{"formula": "hydrogenated amorphous silicon (a-Si:H) containing 10% hydrogen (H12Si108 supercell)", "case": "reaction Si-Si + HF → Si-F + H-Si of one molecule with one Si-Si bond, at one 2.43 Å bond picked for a low product, with the attacked Si bonded to 4 Si, and the leaving Si to 4 Si at angles of 62°, 91° and 119° to the bond", "xc": "r2SCAN on r2SCAN+rVV10 geometries", "remark": "barely checked against measurements; a learned potential made the glass; other bonds change too; probably about 0.2 eV too low, to judge by coupled cluster on molecules; the highest of 2 saddles", "activation energy relative to the molecule's lowest-energy state next to the bond [eV]": 0.29}
{"formula": "polar orthorhombic (Pca21) Hf0.5Zr0.5O2 with Ca on 6.25% of the cation sites and compensating vacancies on 3.12% of the O sites", "case": "(001) film at +2% biaxial strain, one quasi-random Hf15Zr15Ca2O62 cell", "xc": "DFT (LDA)", "remark": "not checked against measurements", "mean strain-clamped static permittivity, electronic plus ionic": 24.4, "out-of-plane static dielectric constant at fixed strain": 25.6, "average ion-clamped dielectric constant ε∞": 5.17, "static dielectric tensor component ε11 at fixed strain, with 1 along the long axis a": 21.4, "static relative permittivity εr along the b axis at constant strain": 26.3, "εcc(0) at fixed strain, c being the polar axis": 25.6}
{"formula": "Mg and Ti co-doped wurtzite AlN (8.33% and 8.33% of cation sites, respectively)", "case": "(0001) film at 0% biaxial strain, one quasi-random Al40Mg4Ti4N48 cell", "xc": "DFT-r2SCAN", "remark": "not checked against measurements", "longitudinal bulk acoustic wave velocity along the c axis, open circuit [km s⁻¹]": 10.23}
{"formula": "dissociative electron attachment to gas-phase BiOCl yielding Cl⁻ and BiO", "xc": "B2GP-PLYP-D3(BJ)//ωB97X-D3(BJ)", "remark": "not checked against measurements", "thermochemical threshold Eth(0 K) [eV]": -0.68}
{"formula": "amorphous In-Ga-Zn oxide (In:Ga:Zn = 10:1:1)", "case": "In atom (bonded to 6 O; 3.99 Å from the defect) at an O vacancy holding one H (charge +1; as H on metal; the missing O was bonded to 3 In; nearest metals In at 2.0 Å, In at 2.3 Å, In at 2.4 Å, In at 3.1 Å and In at 3.6 Å)", "xc": "HSE06 on r2SCAN geometries", "remark": "such values missed their lab check, which had only other elements; a learned potential made the glass", "¹¹⁵In nuclear quadrupole coupling constant (C_Q) [MHz]": 140}
{"formula": "bare RuAl(110)", "case": "surface Al atom (bonded to 6 Ru and 3 Al, and to Si of the adsorbate; 0.1 Å below the adsorbate-free surface's top heavy atom; one of 2 alike) beside intact adsorbed SiH3, coverage 1.00 per nm²", "xc": "r2SCAN ΔSCF on r2SCAN+rVV10 geometries", "remark": "its lab check passed, but had no case like this; partly dissociated, with a bond stretched by over 18%; at best metastable, as a reacted form is lower", "ΔEB(Al 2p3/2) relative to the substrate line [eV]": 0.02, "Al 2p3/2 CLS in the initial-state approximation, relative to the substrate peak [eV]": 0.20, "relaxation contribution to the Al 2p3/2 chemical shift with respect to the substrate peak [eV]": -0.18}
{"formula": "wurtzite GaN with 4.17% Sc on the cation sublattice", "case": "stress-free, one quasi-random Ga46Sc2N48 cell, uniform polarization reversal through the layered hexagonal structure", "xc": "HSE06 on r2SCAN+rVV10 geometries", "computed Eg (at the transition state) [eV]": 2.76}
{"formula": "Ni on Pd's site in free-standing monolayer PdS2 (pentagonal)", "xc": "rev-vdW-DF2", "remark": "a lower bound, as the guest's own compounds aren't counted; not checked against measurements", "neutral defect formation energy (S-rich, Ni from fcc Ni) [eV]": -0.51, "neutral defect formation energy (Pd-rich, Ni from fcc Ni) [eV]": 0.07}
{"formula": "TiI2 adsorbed on Si/Ti-terminated C54-TiSi2(131) (axes a < b < c)", "xc": "rev-vdW-DF2", "remark": "this method missed its lab check", "ΔEf (vs. Ti(s), HI(g), H2(g)) [eV]": -5.22}
{"formula": "thermal ALD of Al3Ti on Al-terminated Al3Ti(110) from TiCpCl3, then AlI3, then H2", "case": "doses: 10 Pa for 2 s then 100 Pa for 10 s then 100 Pa for 10 s, with 5 s purges", "xc": "a mean-field microkinetic model on r2SCAN+rVV10//rev-vdW-DF2 (worse than guessing on published processes)", "remark": "this model missed its lab check; the model has no sink for the precursor's carbon, so any that stays limits growth; etching, with solid TiC favoured; that may be false, as this functional puts deposition too far uphill", "net Al atom uptake per ALD cycle at 400 °C [atoms/nm²]": -0.63, "net Ti atom uptake per ALD cycle at 400 °C [atoms/nm²]": -0.21}
{"formula": "TiN", "sg": "#225", "case": "in shear on (001) along [110], other stresses relaxed", "xc": "RPBE", "remark": "not checked against measurements", "shear strain (engineering) at peak stress [%]": 28}
{"formula": "vitreous HfSiO4", "case": "reaction Si-O + H2 → Si-H + H-O of one molecule with one Si-O bond, at one 1.65 Å bond picked as typical, with the attacked Si bonded to 4 O, and the leaving O to 1 Si and 2 Hf at angles of 95° and 127° to the bond", "xc": "r2SCAN+rVV10", "remark": "barely checked against measurements; a learned potential made the glass; other bonds change too; probably about 0.2 eV too low, to judge by coupled cluster on molecules; the search is unsure in glasses with a metal; a higher saddle may lie on the way", "E(TS) − E(free molecule) − E(empty glass) [eV]": 2.58, "activation energy relative to the molecule's lowest-energy state next to the bond [eV]": 2.66}
{"formula": "α-cristobalite SiO2(101) with 4.9 Q³ silanols/nm²", "case": "O atom (in C3H9O3Si; bonded to O and Si; accepting an H bond from O) of the adsorbed product of the step O-SiMe3* + O3 → O-SiMe2(OOOMe)* (earlier: SiMe3(NMe2) binds at O-H and loses NMe2 as HNMe2), coverage 0.61 per nm²", "xc": "HSE06 ΔSCF on r2SCAN+rVV10 geometries", "remark": "not checked against measurements; the product may have lower forms; less sure, as electrons probably drifted into a level that the hole pulls down", "O 1s XPS chemical shift referenced to the O-bonded O atom of gas-phase O3 [eV]": -2.63}
{"formula": "HCl-mediated In–N bond scission in the InN model cluster In(OH)2(H2O)-NHIn(OH)2(H2O) in water", "case": "3 further explicit waters, etchant at 1 mol/L, its parts already together, a path on which the metal first binds the new group", "xc": "r2SCAN-D4/SMD//B3LYP-D4", "remark": "this method missed its lab check; the metal has fewer neighbors than in many solids, so may react far more easily than its film; the metal may hold too few waters; ωB97M-V's barriers on metals are below measured ones; forms with a further bridge, which can be much lower, were left out", "overall free-energy barrier ΔG‡ (25 °C, largest climb from the reactants or any earlier minimum) [kJ mol⁻¹]": 56.4, "log10 of the Eyring rate constant per bond (s⁻¹) at 25 °C and 1 M preassociated etchant": 2.9}
{"formula": "interstitial O in amorphous In-Ga-Zn-O with an In:Ga:Zn atomic ratio of 3:2:1", "case": "at a site where it rests at charge 0 as a peroxide ion, with O bonded to Ga at 1.91 Å, In at 2.16 Å, and O bonded to Zn at 1.98 Å, Ga at 2.01 Å", "xc": "HISS", "remark": "a learned potential made the glass; not checked against measurements, and a related check on crystals missed; one site in one model", "transition level (0/2−) below Ec [eV]": 1.28, "transition level (0/2−) above Ev [eV]": 2.13}
{"formula": "a free-standing (011) film of 8 cation layers cut from monoclinic (P21/c) Hf0.5Zr0.5O2", "case": "Hf and Zr in alternate planes, at -3% biaxial strain, bare", "xc": "r2SCAN+rVV10", "remark": "not checked against measurements; the k-mesh can miss a band edge", "ionization potential (IP) at the face with the higher vacuum level [eV]": 7.28, "ionisation energy on the lower-vacuum-level side [eV]": 7.19, "EA (higher-vacuum-level surface) [eV]": 2.95, "χ (surface with lower E_vac) [eV]": 2.86, "computed Eg (counting any surface states) [eV]": 4.33}
{"formula": "CCHCH2CC/Ir(111) adsorption system", "xc": "RPBE//rev-vdW-DF2", "remark": "the same calculation in rev-vdW-DF2 missed its lab check", "reaction energy of formation from gaseous CH4 and gaseous H2 [eV]": 6.83}
{"formula": "clean Mo(110)", "case": "reaction C4H10N* → C4H9N + H* at a full inhibitor layer of butylamine (bound by BuNH2 → C4H10N* + ½ H2; 5.9 per nm²), 1.54 nm² cell", "xc": "transition-state theory on r2SCAN+rVV10", "remark": "this method missed its lab check on layers' densities and losses; a lower path may exist; the loss may only thin the layer", "log10 of net reaction events per site per second at 150 °C, disregarding competing reactions": -6.7, "log10 of net reaction events per site per second at 250 °C, disregarding competing reactions": -1.7, "log10 of net reaction events per site per second at 350 °C, disregarding competing reactions": 1.7, "log10 of net reaction events per site per second at 450 °C, disregarding competing reactions": 4.1}
{"formula": "acetic acid adsorbed on fluorinated bixbyite Y2O3(111), with 3.1 bridging F per nm²", "case": "coverage 0.52 per nm², intact", "xc": "r2SCAN+rVV10", "remark": "at best metastable, as a reacted form is lower in r2SCAN+rVV10", "shortest interfacial O-Y bond, adsorbate O to substrate Y [angstrom]": 2.39, "shortest O-H···F hydrogen bond length, from adsorbate H to acceptor F [angstrom]": 1.49, "largest change in C-O bond length on adsorption [angstrom]": -0.051, "largest change in O-H bond length on adsorption [angstrom]": 0.048, "largest change in C-H bond length on adsorption [angstrom]": -0.004}
{"formula": "amorphous Al2O3 with 7.2 OH per nm²", "case": "F atom (bonded to Si; accepting an H bond from O; one of 2 alike) of intact adsorbed SiF2, coverage 0.90 per nm²", "xc": "PBEsol ΔSCF on r2SCAN+rVV10 geometries", "remark": "not checked against measurements; one small patch, and a learned potential made the glass; the surface is metastable, as it has a lower form; a bond of the surface opens", "F 1s core-level shift with respect to Si-bound F in gaseous SiF2 [eV]": -2.51}
{"formula": "gas-phase dissociative electron attachment e⁻ + GaMe3(NHMe2) → GaMe2(NHMe2)⁻ (as loosely held pieces) + CH3", "xc": "B2GP-PLYP-D3(BJ)//ωB97X-D3(BJ)", "remark": "not checked against measurements", "thermochemical threshold Eth(0 K) [eV]": 2.84}
{"formula": "molybdenite (MoS2)", "sg": "#194", "case": "O incorporated on the S sublattice paired with P incorporated on the S sublattice, 2H polytype, at the measured lattice, charge -1, atom: P with 3 Mo at 2.44 Å and 1 O at 2.81 Å, part of the defect", "xc": "DFT-r2SCAN", "net Bader charge on P in the ground state [e]": -0.41}
{"formula": "YCuAl", "sg": "P-62m", "case": "r2SCAN structure", "xc": "r2SCAN+SOC + Boltzmann transport with a constant mean free path", "remark": "the same calculation in r2SCAN missed its lab check", "single-band carrier concentration at 295 K from the absolute value of the mean RH [×10²² cm⁻³]": 5.36, "Hall-effect mobility at 295 K per nm of carrier mean free path [cm²/(V s)]": 0.796}
{"formula": "cleavage of the Ti–O bond by aqueous OH⁻ in the Ti(OH)2F-OTi(OH)3 cluster model of TiO2", "case": "3 further explicit waters, etchant at 1 mol/L, hydrolysis", "xc": "ωB97M-V/C-PCM//B3LYP-D4", "remark": "this method missed its lab check; the change with temperature is unreliable; the metal has fewer neighbors than in many solids, so may react far more easily than its film; the metal may hold too few waters; ωB97M-V's barriers on metals are below measured ones; forms with a further bridge, which can be much lower, were left out", "log10 of the Eyring rate constant per bond (s⁻¹) at 80 °C and 1 M etchant": 6.8}